Calculated properties

We ran TASK on r²SCAN geometries on bulk ZnO (P63mc) in which cerium occupies 2.78% of the zinc positions (impurity density 1.2×10²¹ cm⁻³) (periodic array of neutral dopants, at the undoped r2SCAN lattice, site symmetry m, no spin-orbit coupling) (remark: not checked against measurements; another form is close in energy, and other methods may prefer it; one dopant per cell can't show mixed charge states) and found that its n/ND is 1.
We ran r²SCAN+rVV10 on a neutral S atom on Ge's site in clean Ge(111)-2×2 with adatoms (1.66 nm² cell) (remark: includes a rearrangement of the surface) and found that its mean length of the S atom's bonds to the host (in the top atomic layer (a site that bears an adatom)) is 2.43 Å and its ⟨d(S–host)⟩ for S in atomic layer 2 is 2.44 Å.
When a Zr atom (in C9H17N2Zr; bonded to 2 N and 5 C, and to O of the surface) of the adsorbed product of the step O-H* + ZrCp(NMe2)3 → O-Zr(C5H5)(NMe2)2* + HNMe2 on surface-hydroxylated bixbyite-structured In2O3(111) bearing 3.4 bridge-bonded OH per nm² (coverage 0.56 per nm²) is calculated with r²SCAN+rVV10 (remark: the product may have lower forms), the minimum bond distance r_min(Zr–N) is 2.16 Å, the largest bond length d(Zr–N) is 2.19 Å, the minimum bond distance r_min(Zr–C) is 2.53 Å, the largest bond length d(Zr–C) is 2.62 Å, the Zr(adsorbate)-O(surface) bond distance is 1.85 Å and the Δz above the uppermost heavy atom of the adsorbate-free surface is 1.6 Å.
When thermal ALD MoSi2 from MoF6 + Si2H6 (in that order) on Mo/Si-terminated tetragonal MoSi2(110) (doses: 10 Pa for 2 s then 100 Pa for 10 s, with 5 s purges) is calculated with a mean-field microkinetic model on rev-vdW-DF2 (worse than guessing on published processes) (remark: this model missed its lab check; some by-products' volatility is assumed; saturation is unsure, as dense layers rebuild the surface; by-products leave only because the model's crowding weakens their binding; self-limited growth; the amount may depend on the film's assumed reach), the net per-cycle Mo growth at 200 °C is 2.2 atoms/nm², the net per-cycle Si growth at 200 °C is 4.5 atoms/nm², the net per-cycle Mo growth at 300 °C is 5.0 atoms/nm², the net per-cycle Si growth at 300 °C is 10 atoms/nm², the net per-cycle Mo growth at 400 °C is 9.9 atoms/nm² and the net per-cycle Si growth at 400 °C is 20 atoms/nm².
We ran r²SCAN+rVV10 on a single Au adatom on the bare wurtzite ZnO(10-10) surface and found that its shortest distance to an Zn atom at the transition state of the lowest-barrier hop is 2.57 Å, its adatom height at the transition state of the easiest hop, relative to the clean surface's outermost atom is 1.49 Å, its q_Bader(TS), lowest-barrier hop is -0.06 e and its adatom local spin magnetic moment, magnitude, by Hirshfeld analysis at the saddle of the minimum-barrier hop is 0.50 Bohr magnetons.
We ran r²SCAN+rVV10 on the reaction O-H* + Ti(OiPr)4 → O-Ti(OiPr)3* + iPrOH (first ligand exchange) on hydroxylated anatase TiO2(001) surface with a terminal OH density of 4.7 nm⁻² (1.28 nm² cell) (remark: this method missed its lab check on barriers; a barrierless path may exist; a lower path may exist; the path ends above the lowest product, and the step's own rise may be far lower) and found that its maximum uphill energy along the full pathway through desorption, from any state to any later one is 1.03 eV.
We ran rev-vdW-DF2 on Zr substitutional at the Pt site of freestanding single-layer 1T-PtSe2 and found that its charge state with the lowest formation energy at midgap EF is 0.00 e.
When C substituting for Ge at the 90° Shockley partial in Ge (germanium) (space group Fd-3m) (Burgers vector 1/6⟨112⟩, line along ⟨110⟩, glide plane (111), core structure: glide set, with the single-period reconstruction, one defect per 16.1 Å of line) is calculated with r2SCAN meta-GGA, the distance between carbon and its closest atom in the bulk, charge 0 is 2.10 Å, the Löwdin atomic charge on C in the bulk (q = 0) is -0.61 e and the defect-induced volume change upon relaxation in the bulk, charge 0 is -27.0 Å3.
We ran PBEsol on rescaled r²SCAN geometries on a free-standing 0.5 nm thick (100) film of Al2Sc (space group Fd-3m) (5 atomic layers, both faces Al-terminated, 300 K, current along the more conductive in-plane <110> axis) (remark: not checked against measurements) and found that its ballistic-limit G/W (chemical potential shift Δμ = -0.2 eV) is 3.70 G₀/nm, its ballistic-limit G/W (chemical potential shift Δμ = -0.1 eV) is 3.51 G₀/nm, its ballistic-limit G/W (chemical potential shift Δμ = +0.1 eV) is 2.72 G₀/nm and its ballistic-limit G/W (chemical potential shift Δμ = +0.2 eV) is 2.73 G₀/nm.
When the (Si_Al + Vac_Al) complex in AlN (aluminum nitride) (charge -1, spin 1/2, about C1 symmetry, nucleus: N with 3 Al at 1.87 to 1.88 Å, with the most spin) is calculated with DD-PBE0 on HSE06 geometries, the isotropic part of the nitrogen-14 hyperfine tensor is 29.0 MHz, the nitrogen-14 anisotropic hyperfine parameter (A∥ − a)/2 is 37.4 MHz, the ¹⁴N quadrupole coupling constant e²qQ/h is 5.51 MHz and the Voronoi atomic spin population ρ is 0.827 electrons.
When a Ga_Si center in beta-silicon nitride (neutral, 1 unpaired electron, 1e20 defects/cm³) is calculated with r²SCAN + T-matrix and Boltzmann transport (remark: this method missed its lab check; leaves out scattering by the defect's spin or reorientation; this method makes the pure crystal's conductivity far too high; sensitive to a small gap between the defect's levels), the mean inverse phonon lifetime at 2 THz from the defect mass difference alone is 0.32 ns⁻¹, the mean inverse phonon lifetime at 3 THz from the defect mass difference alone is 2.5 ns⁻¹, the mean inverse phonon lifetime at 4 THz from the defect mass difference alone is 7.7 ns⁻¹, the mean inverse phonon lifetime at 6 THz from the defect mass difference alone is 75 ns⁻¹, the mean inverse phonon lifetime at 8 THz from the defect mass difference alone is 72 ns⁻¹ and the mean inverse phonon lifetime at 12 THz from the defect mass difference alone is 48 ns⁻¹.
We ran LAK on r²SCAN geometries on an In atom (bonded to 4 O; to 5 O without the defect; 1.77 Å from the defect) at an O vacancy with one H 3.5 Å away (charge -1; as H on metal; the missing O was bonded to 1 In and 3 Zn; the metals nearest to the vacant site are In at 1.6 Å, In at 1.8 Å, Zn at 2.0 Å, Zn at 3.6 Å and In at 3.9 Å) in a-InGaZnO4 (cooling rate 270 K/ps) (remark: such values missed their lab check, which had only other elements; a learned potential made the glass; metals trap two of the electrons, and in HSE06 such forms are almost never as stable as charge +1; includes a lasting rearrangement of the glass) and found that its indium-115 quadrupolar coupling C_Q is -208 MHz.